{"formula": "amorphous Al2O3 with 7.2 OH/nm²", "case": "reaction O-H* + MoO2Cl2 → O-MoO2Cl* + HCl at a full inhibitor layer of bis(dimethylamino)dimethylsilane (bound by SiMe2(NMe2)2 + H* → SiC4H12N* + C2H7N; 1.8 per nm²), less one molecule per cell,, 1.11 nm² cell", "xc": "optB88-vdW//r²SCAN+rVV10", "remark": "not checked against measurements; one patch of a glass that a learned potential made; the slab has a lower form", "TS energy relative to separated reactants [eV]": -0.74, "Ea from the adsorbed state [eV]": 0.65, "reaction energy before product desorption, relative to the separated reactants [eV]": -1.32, "overall energy change of reaction from isolated reactants to isolated products [eV]": -0.80}
{"formula": "bare copper(111)", "case": "reaction Ru(tmm)(CO)3 → Ru(tmm)(CO)2* + CO* (Ru(tmm)(CO)3 = tricarbonyl(trimethylenemethane)ruthenium) at a full inhibitor layer of 2,2,6,6-tetramethyl-3,5-heptanedione (enol) (bound by Hthd → C11H19O2* + ½ H2; 1.3 per nm²), 1.48 nm² cell", "xc": "r²SCAN+rVV10", "remark": "not checked against measurements; the inhibitors move aside, over an unknown barrier; the top may be a constrained point on the way into the layer", "TS energy relative to separated reactants [eV]": -0.05, "transition-state destabilization by the inhibitor (positive if raised), inhibited minus uninhibited surface at their respective best sites [eV]": 0.71}
{"formula": "amorphous HfO2 with 6.7 OH/nm²", "case": "reaction O-H* + HfCp2Me2 → O-Hf(C5H5)Me2* + CpH (HfCp2Me2 = bis(cyclopentadienyl)dimethylhafnium) at a full inhibitor layer of trimethoxy(propyl)silane (bound by Si(nPr)(OMe)3 + H* → SiC5H13O2* + CH4O; 2.5 per nm²), less one molecule per cell,, 1.19 nm² cell", "xc": "HSE06-D3(BJ)//r²SCAN+rVV10", "remark": "not checked against measurements; from a constrained structure, not a true saddle; one patch of a glass that a learned potential made", "TS energy relative to separated reactants [eV]": 1.87, "Ea from the adsorbed state [eV]": 3.02, "transition-state destabilization by the inhibitor (positive if raised), inhibited minus uninhibited surface at their respective best sites [eV]": 2.01}
{"formula": "methylated amorphous SiO2 (a model of SiOCH), with 2.8 Si-CH3 and 1.4 OH per nm²", "case": "reaction O-H* + MoCl5 → O-MoCl4* + HCl at a full inhibitor layer of acetic acid (bound by AcOH + OH* → C2H3O2* + H2O; 0.7 per nm²), 1.45 nm² cell", "xc": "r²SCAN+rVV10", "remark": "not checked against measurements; one patch of a glass that a learned potential made; the slab may have a lower form", "TS energy relative to separated reactants [eV]": 1.63, "Ea from the adsorbed state [eV]": 2.13, "transition-state destabilization by the inhibitor (positive if raised), inhibited minus uninhibited surface at their respective best sites [eV]": 1.78, "reaction energy before product desorption, relative to the separated reactants [eV]": -0.17, "overall energy change of reaction from isolated reactants to isolated products [eV]": 0.17}
{"formula": "NH2/NH-terminated amorphous Si3N4 (4.3 NH2/nm², 4.3 NH/nm²)", "case": "reaction N-H* + MoCl5 → N-MoCl4* + HCl at a full inhibitor layer of methanesulfonic acid (bound by MeSO3H + NH2* → CH3SO3* + NH3; 3.4 per nm²), 1.16 nm² cell", "xc": "HSE06-D3(BJ)//r²SCAN+rVV10", "remark": "not checked against measurements; an unconfirmed saddle; its edge-sharing tetrahedra may be unusually reactive; one patch of a glass that a learned potential made; the slab has a lower form", "TS energy relative to separated reactants [eV]": 1.11, "Ea from the adsorbed state [eV]": 2.00, "transition-state destabilization by the inhibitor (positive if raised), inhibited minus uninhibited surface at their respective best sites [eV]": 2.38}
{"formula": "bare tungsten(110)", "case": "reaction [C11H19O2]* + HfCl4 → Cl* + [C11H19O2]HfCl3* at a full inhibitor layer of 2,2,6,6-tetramethyl-3,5-heptanedione (enol) (bound by Hthd → C11H19O2* + ½ H2; 1.3 per nm²), 1.48 nm² cell", "xc": "rev-vdW-DF2//r²SCAN+rVV10", "remark": "not checked against measurements; from a constrained structure, not a true saddle; the top may be a constrained point on the way into the layer", "TS energy relative to separated reactants [eV]": 0.38}
{"formula": "bare TiN(100)", "case": "reaction WCl5 → WCl4* + Cl* at a full inhibitor layer of acetic acid (bound by AcOH → C2H3O2* + ½ H2; 5.6 per nm²), 1.78 nm² cell", "xc": "r²SCAN+rVV10", "remark": "not checked against measurements; a higher saddle may lie on the way", "TS energy relative to separated reactants [eV]": 1.41, "transition-state destabilization by the inhibitor (positive if raised), inhibited minus uninhibited surface at their respective best sites [eV]": 6.30}
{"formula": "bare ruthenium(0001)", "case": "reaction Ru(PhEt)(Et-chd) → Ru(PhEt)* + Et-chd* (Ru(PhEt)(Et-chd) = (1-ethyl-1,4-cyclohexadiene)(ethylbenzene)ruthenium) at a full inhibitor layer of 3-hexyne (bound by hexyne → C6H9* + ½ H2; 3.2 per nm²), 1.57 nm² cell", "xc": "r²SCAN+rVV10", "remark": "not checked against measurements; a structure isn't fully relaxed; from a constrained structure, not a true saddle; its electronic state is in doubt; the inhibitors move aside, over an unknown barrier", "TS energy relative to separated reactants [eV]": 7.25, "Ea from the adsorbed state [eV]": 8.04, "transition-state destabilization by the inhibitor (positive if raised), inhibited minus uninhibited surface at their respective best sites [eV]": 9.36}
{"formula": "glassy Ta2O5", "case": "reaction Ta-O + H2O → Ta-OH + H-O of one molecule with one Ta-O bond, at one 2.07 Å bond picked as typical, with the attacked Ta bonded to 6 O, and the leaving O to 3 Ta at angles of 106° and 106° to the bond", "xc": "r²SCAN on r²SCAN+rVV10 geometries", "remark": "barely checked against measurements; a learned potential made the glass; other bonds change too; probably about 0.2 eV too low, to judge by coupled cluster on molecules; the search is unsure in glasses with a metal; the attacked bond doesn't fully break", "E(TS) − E(free molecule) − E(empty glass) [eV]": 1.31, "barrier to reaction from the molecule's energetically most favourable state beside the bond [eV]": 0.94}
{"formula": "organosilicate glass (SiCOH) with one methyl group to three Si (modelled as Si30C10O55H30)", "case": "reaction Si-O + NH3 → Si-NH2 + H-O of one molecule with one Si-O bond, at one 1.62 Å bond picked as typical, with the attacked Si bonded to 4 O, and the leaving O to 2 Si at an angle of 137° to the bond", "xc": "r²SCAN+rVV10", "remark": "barely checked against measurements; the glass is a bond-switching model; probably about 0.2 eV too low, to judge by coupled cluster on molecules", "E(TS) − E(free molecule) − E(empty glass) [eV]": 1.60, "barrier to reaction from the molecule's energetically most favourable state beside the bond [eV]": 1.91}
{"formula": "bare molybdenum(110)", "case": "reaction MoCl5 → MoCl4* + Cl* at a full inhibitor layer of CF3COOH (bound by CF3COOH → C2OF3* + O* + ½ H2; 3.9 per nm²), less one molecule per cell,, 1.54 nm² cell", "xc": "optB88-vdW//r²SCAN+rVV10", "remark": "not checked against measurements; from a constrained structure, not a true saddle; the inhibitors move aside, over an unknown barrier", "TS energy relative to separated reactants [eV]": -1.54, "Ea from the adsorbed state [eV]": 0.24}
{"formula": "glassy HfSiO4", "case": "reaction Hf-O + NH3 → Hf-NH2 + H-O of one molecule with one Hf-O bond, at one 2.16 Å bond picked as typical, with the attacked Hf bonded to 7 O, and the leaving O to 3 Hf at angles of 90° and 147° to the bond", "xc": "PBE0-D3(BJ) on r²SCAN+rVV10 geometries", "remark": "barely checked against measurements; a learned potential made the glass; other bonds change too; probably about 0.2 eV too low, to judge by coupled cluster on molecules; the search is unsure in glasses with a metal; the attacked bond doesn't fully break", "E(TS) − E(free molecule) − E(empty glass) [eV]": 1.18}
{"formula": "organosilicate glass (SiCOH) with one methyl group to each Si (modelled as Si22C22O33H66)", "case": "reaction Si-O + H2 → Si-H + H-O of one molecule with one Si-O bond, at one 1.64 Å bond picked for a low transition state, with the attacked Si bonded to 2 O and 2 C, and the leaving O to 2 Si at an angle of 137° to the bond", "xc": "rev-vdW-DF2 on r²SCAN+rVV10 geometries", "remark": "barely checked against measurements; the glass is a bond-switching model; probably about 0.2 eV too low, to judge by coupled cluster on molecules", "E(TS) − E(free molecule) − E(empty glass) [eV]": 2.38, "barrier to reaction from the molecule's energetically most favourable state beside the bond [eV]": 2.40}
{"formula": "(001) facet of SnF4", "case": "ligand transfer F* + Al(CH3)3 → CH3* + AlF(CH3)2, which hands CH3 to a top Sn atom (originally bonded to 6 F), 1.65 nm² cell", "xc": "RPBE//r²SCAN+rVV10", "remark": "r2SCAN+rVV10 missed its lab check on barriers; a higher saddle may lie on the way; a lower path may exist", "TS energy relative to separated reactants [eV]": 0.83, "reverse barrier from the adsorbed products [eV]": 2.84, "largest cumulative energy rise from any state to a later one on the reaction and desorption pathway [eV]": 0.83}
{"formula": "amorphous Si2N2O with 1.7 NH2, 3.4 OH and 3.4 NH per nm²", "case": "reaction O-[C3H9Si]* + MoCl5 → O-MoCl4* + [C3H9Si]Cl at a full inhibitor layer of (dimethylamino)trimethylsilane (bound by SiMe3(NMe2) + H* → SiC3H9* + C2H7N; 2.5 per nm²), 1.18 nm² cell", "xc": "rev-vdW-DF2//r²SCAN+rVV10", "remark": "not checked against measurements; from a constrained structure, not a true saddle; its edge-sharing tetrahedra may be unusually reactive; one patch of a glass that a learned potential made; the slab has a lower form", "TS energy relative to separated reactants [eV]": 1.47, "Ea from the adsorbed state [eV]": 2.00}
{"formula": "bare platinum(111)", "case": "reaction RuCp2 → C10H9Ru* + H* (by C-H scission; RuCp2 = bis(cyclopentadienyl)ruthenium), 1.07 nm² cell", "xc": "RPBE//r²SCAN+rVV10", "remark": "r2SCAN+rVV10 missed its lab check on barriers; a higher saddle may lie on the way; its electronic state is in doubt", "TS energy relative to separated reactants [eV]": 1.69}